We ran r2SCAN+U on Be3Mn4Ge3O12S in #218 and found that its magnetic moment is 0.0 μ_B/atom. We ran r²SCAN on CrAu3 in #221 and found that its magnetic moment is 1.2 μ_B/atom.